Simulation summary

According to r2SCAN+D4, a neutral Ga-on-P antisite defect (site 1 of 4) in GaAl5P4As2 in P3m1, trigonal (36-atom cell, from the pure elements) (remark: doubtful: it includes the strain energy of another functional's geometry) has a ΔEf of 3.83 eV.

According to r2SCAN, AuCuIn in I4/mmm, tetragonal has an electronic density of states near the Fermi level (within about 0.2 eV) of 0.313 states/eV per atom.